Computed values

Task: estimate the HSE06 result for IrNi3Ag6Al2 [P3m1] (remark: doubtful: it includes the strain energy of another functional's geometry).
Answer: heat of formation 0.17 eV atom⁻¹

Task: estimate the GAM result for PdCu2Li2 [R-3m, No. 166].
Answer: heat of formation -0.06 eV atom⁻¹

Q: What does GGA-PBEsol give for Pb2Nb2O7 [C2/m, No. 12]?
A: The directionally averaged hole effective mass (harmonic mean) is 0.650 m0.

Q: What does LDA give for GaAlP2 [P3m1] (+2% biaxial strain in the (0001) plane, other dimensions held)?
A: The average electron effective mass is 0.14 m0.

Q: What does mBEEF give for Ge3SSe3Te2 [P3m1] (-2.4% biaxial strain in the (0001) plane)?
A: The calculated energy gap is 0.00 eV.

Q: What does GGA-PBEsol give for RbSeO2F [P2_1/m, No. 11] (-0.8% biaxial strain in the (001) plane) (remark: doubtful)?
A: The directionally averaged hole effective mass (harmonic mean) is 3.555 m0.

Task: estimate the GGA-PBEsol result for La2MnZnAs2S2 [P-4m2] (-0.5% biaxial strain in the (100) plane).
Answer: c lattice constant 8.895 Å, volumetric mass density 5.807 g/cc, ⟨dNN⟩ 2.652 Å, shortest La–neighbor distance in the first coordination shell 2.739 Å, distance from La to its farthest first-shell neighbor 2.741 Å and out-of-plane strain normal to (100) 0.486 %

Measurements on Cu2GeS3 (high-temperature cubic, F-43m) find a longitudinal speed of sound of 5.66 km/s (polycrystal, ultrasonic).
Q: What does PET-MAD-S 1.6 (machine-learned potential) give for copper germanium sulfide [Cm, No. 8] (Cm order)?
A: The Hill shear modulus is 24.77 GPa, the E_Hill is 66.74 GPa, the max. Γ phonon freq. (computed cell) is 368.1 cm-1, the E − E(Imm2 ordering) is 90.43 meV per atom, the VRH Poisson's ratio is 0.347 and the longitudinal sound velocity vl (polycrystalline) is 4.891 km s⁻¹.

Task: estimate the GGA-PBEsol result for Li5NBr2 [Immm, No. 71] (+1.5% biaxial strain in the (001) plane).
Answer: average volume per atom 17.2 A^3/atom

Q: What does GGA-PBEsol give for ordered Sr2Zn0.5Cd0.5Ge2OS6 [P-4, No. 81]?
A: The average electron effective mass is 0.26 m0.

Q: What does PBEsol+SOC give for Ti2MoIr2CoAl2 [P-4m2, No. 115]?
A: The average DOS within approximately ±0.2 eV of the Fermi level is 0.746 states/eV per atom, the largest local magnetic moment (spin contribution) is 0.478 μ_B and the maximum on-site orbital magnetic moment (absolute value) is 0.002 μ_B.

Q: What does HSE06 give for ordered Hf0.5Ti0.5O2 [Cmmm, No. 65] (on the lattice of HfGeO4)?
A: The elastic Debye temperature θD is 593.2 K.